* ordered GaP0.5As0.5 in P3m1, No. 156, -0.5% (0001) biaxial strain: HSE06 calculated minimum direct band gap 1.776 eV; vs expt.: GaP0.5As0.5 (alloy, F-43m): smallest direct gap = 2.04 eV (polycrystal, 1e+17 carriers per cm³, 300 K, electroreflectance)
* CuAgIn4Sn4 in Amm2, No. 38: SOGGA electronic density of states near the Fermi level (within about 0.4 eV) 0.443 states/eV per atom
* GaAl2P3 in I-4m2, No. 119, at p = 2 GPa: r²SCAN (remark: without LO-TO splitting) ω_max(Γ) 470 cm⁻¹
* ScRuCo2C in P4/mmm, No. 123: r²SCAN enthalpy of formation -0.3 eV per atom
* La7In in Fm-3m, No. 225, +1.5% uniaxial strain parallel to [110]: r²SCAN calculated energy band gap 0.0 eV
* ordered HgS0.5Se0.5 in P-4m2, No. 115: r2SCAN-L calculated energy band gap 0.0 eV
* ordered Ti2In0.5Ga0.5 in C2/m, No. 12: HSE06 calculated energy band gap 0.0 eV
* Li2AgAs in P6_3/mmc, No. 194: PBEsol (remark: without LO-TO splitting) ω_max(Γ) 424 cm⁻¹